DFT results

| Compound | System | Functional | Remark | Initial-state In 1s core-level binding energy shift relative to the In average in the defect-free film [eV] | Initial-state In 1s core-level binding energy shift relative to the same atom in the defect-free structure [eV] |
|---|---|---|---|---|---|
| amorphous phase of In-Ga-Zn-O with 5:1:3 cation stoichiometry | In atom (bonded to 5 O; 2.53 Å from the defect) at interstitial H (charge -1; as a hydroxyl; nearest metals In at 2.5 Å, In at 2.6 Å, In at 2.6 Å, Ga at 2.7 Å and Zn at 3.0 Å) | r²SCAN | not checked against measurements; a learned potential made the glass; it may ionize in a larger cell; metals trap two of the electrons, and in HSE06 such forms are almost never as stable as charge +1; without the cell's charged background, about 0.2 eV higher per unit of positive charge; with the core hole its sign may differ | 0.04 | 0.09 |
| amorphous In-Ga-Zn oxide (In:Ga:Zn = 2:3:1) | In atom (bonded to 5 O; 2.99 Å from the defect) at an O vacancy holding one H (charge +1; as H on metal; the missing O was bonded to 2 Ga and 1 Zn; nearest metals Ga at 1.7 Å, Ga at 1.7 Å, Zn at 2.6 Å, Ga at 3.5 Å and Zn at 3.5 Å) | r²SCAN | not checked against measurements; a learned potential made the glass; includes a lasting rearrangement of the glass; without the cell's charged background, about 0.2 eV higher per unit of positive charge; with the core hole its sign may differ | 0.10 | 0.19 |
| amorphous-phase In2O3 | In atom (bonded to 6 O; 3.95 Å from the defect) at interstitial H (charge -1; as a hydroxyl; nearest metals In at 2.6 Å, In at 2.7 Å, In at 2.7 Å, In at 2.8 Å and In at 2.9 Å) | r²SCAN | not checked against measurements; a learned potential made the glass; it may ionize in a larger cell; metals trap two of the electrons, and in HSE06 such forms are almost never as stable as charge +1; includes a lasting rearrangement of the glass; without the cell's charged background, about 0.2 eV higher per unit of positive charge; with the core hole its sign may differ | -0.70 | -0.14 |
| a-In-Zn-O (cation ratio In:Zn = 1:2) | In atom (bonded to 5 O; to 6 O without the defect; 2.43 Å from the defect) at an O vacancy (charge +2; the missing O was bonded to 2 In and 2 Zn; nearest metals Zn at 2.1 Å, Zn at 2.3 Å, In at 2.4 Å, In at 2.4 Å and Zn at 2.8 Å) | r²SCAN | not checked against measurements; a learned potential made the glass; includes a lasting rearrangement of the glass; without the cell's charged background, about 0.2 eV higher per unit of positive charge; with the core hole its sign may differ | 0.09 | 0.11 |
| amorphous In-Ga oxide (In:Ga = 1:5) | In atom (bonded to 6 O; 2.83 Å from the defect) at interstitial H (charge -1; as H on metal; nearest metals Ga at 1.5 Å, Ga at 2.6 Å, Ga at 2.7 Å, In at 2.8 Å and Ga at 3.1 Å) | r²SCAN | not checked against measurements; a learned potential made the glass; usually not the lowest form at this charge; includes a lasting rearrangement of the glass; without the cell's charged background, about 0.2 eV higher per unit of positive charge; with the core hole its sign may differ | 0.04 | 0.24 |
| a-In-Zn-O (cation ratio In:Zn = 2:1) | In atom (bonded to 6 O and 1 H; to 6 O without the defect; 2.11 Å from the defect) at interstitial H (charge -1; as H on metal; nearest metals In at 1.7 Å, Zn at 1.8 Å, In at 2.1 Å, In at 3.3 Å and In at 3.4 Å) | r²SCAN | not checked against measurements; a learned potential made the glass; usually not the lowest form at this charge; without the cell's charged background, about 0.2 eV higher per unit of positive charge; with the core hole its sign may differ | 0.04 | 0.04 |
| amorphous phase of In-Ga-Zn-O with 5:1:6 cation stoichiometry | In atom (bonded to 3 O; to 4 O without the defect; 1.88 Å from the defect) at an O vacancy holding one H (charge -1; as H on metal; the missing O was bonded to 2 In and 2 Zn; nearest metals Zn at 1.8 Å, In at 1.9 Å, In at 1.9 Å, Zn at 2.5 Å and Zn at 3.1 Å) | r²SCAN | not checked against measurements; a learned potential made the glass; the structure isn't a minimum in HSE06; metals trap two of the electrons, and in HSE06 such forms are almost never as stable as charge +1; without the cell's charged background, about 0.2 eV higher per unit of positive charge; with the core hole its sign may differ | 0.60 | 0.37 |